Formula & Symmetry & Case & Functional & Remark & Ionization energy [eV] \\
\hline
ZrSHCl & R3m & sheet, 2 layers & rev-vdW-DF2 & doubtful & 6.93 \\